Computed values

Calculations on CO₂ (carbon dioxide) in P4₂/mnm (pressure: 6 GPa) with PBEsol+D3 yield a calculated energy band gap of 6.40 eV. Calculations on ordered Ge₀.₂₅Si₀.₇₅C in P-4m2 with TASK yield a calculated energy band gap of 2.01 eV. Calculations on hafnon (hafnium silicate) (+3% isotropic strain within the (001) plane) with optB88-vdW yield a calculated energy band gap of 5.09 eV. Measurements on unstrained HfSiO4 (amorphous) find a band gap of 6.0 eV. With TASK, we obtain for ordered Cd₀.₅Zn₀.₅Te in R3m (sheared by +6.75% between the [1-100] and [0001] axes) a calculated energy band gap of 1.91 eV. With r2SCAN meta-GGA, we obtain for RuPt₂Zn in I-4m2 a calculated energy band gap of 0.00 eV. With PBEsol0, we obtain for Cu₂CdSiSe₂Te₂ in C2 a calculated energy band gap of 2.03 eV. With DFT (PBEsol), we obtain for ordered PbCdS₁.₅Se₀.₅ in R-3m a calculated energy band gap of 0.48 eV. With PBEsol+D3(BJ), we obtain for Zn₅Tl₂S₈ in I-4m2 a calculated energy band gap of 0.70 eV. Calculations on CaCu in Cmcm (in the SrCu lattice) with HSE06 hybrid DFT yield a calculated energy band gap of 0.00 eV. With DD-RSH-CAM, we obtain for SrLa₂O₂F₄ in I4/mmm a calculated energy band gap of 6.18 eV. With GW (G0W0@HSE06), we obtain for Mg₂Zn₄Se₅Te in P3m1 a calculated energy band gap of 2.24 eV. With DD-r2SCANH, we obtain for ordered Sc₀.₂₅In₀.₂₅Al₀.₅N in P-4m2 (pressure: 10 GPa) a calculated energy band gap of 3.82 eV. Calculations on Ti₃Sn in Pm-3n with WC yield a calculated energy band gap of 0.00 eV. With DFT-LDA, we obtain for AgGa2BiTe2 in I-4m2 a calculated energy band gap of 0.00 eV. With HSE12s, we obtain for Ca4CuAu3Ga2 in Cm a calculated energy band gap of 0.00 eV. With r2SCAN meta-GGA, we obtain for Ag₂ZnSiTe₄ in I-42m a calculated energy band gap of 0.48 eV. With HSE06 hybrid DFT, we obtain for CeMnGe in P4/nmm a calculated energy band gap of 0.00 eV. With r2SCAN meta-GGA, we obtain for Zr₄CN₃ in Pm-3m a calculated energy band gap of 0.00 eV. With HSE03, we obtain for BaCu₂As₂ in P4/nmm (sheared by +1.2% between the [001] and [100] axes) a calculated energy band gap of 0.00 eV. With HISS, we obtain for SnGe7Si4 in P3m1 a calculated energy band gap of 0.55 eV. With GW (G0W0@r2SCAN), we obtain for Ga5P4Sb in R3m (at 6 GPa) (remark: doubtful) a calculated energy band gap of 0.63 eV. With HISS, we obtain for Sc3MnIn2 in P4/mmm a calculated energy band gap of 0.00 eV. With r2SCAN+rVV10, we obtain for HgMg3Se3Te in P3m1 a calculated energy band gap of 0.98 eV. Calculations on MgMnPt₂ in Pmmm with HSE06 hybrid DFT yield a calculated energy band gap of 0.00 eV.